Calculated properties

r2SCAN+rVV10 gives NH4HS2O7 in P21/c an electrons per atom (filled shells, N 2p) of 4.2, a band centre from the valence band top (filled shells, N 2p) of -6.08 eV, an electrons per atom (filled shells, H 1s) of 0.4, a band centre from the valence band top (filled shells, H 1s) of -6.56 eV, an electrons per atom (filled shells, S 3p) of 1.4 and a band centre from the valence band top (filled shells, S 3p) of -6.30 eV.
r2SCAN+rVV10 predicts that AsP in C2/m, monoclinic has a reflectance (450 nm) of 36 %, a reflectance (550 nm) of 34 %, a reflectance (633 nm) of 35 % and a reflectance (650 nm) of 35 %.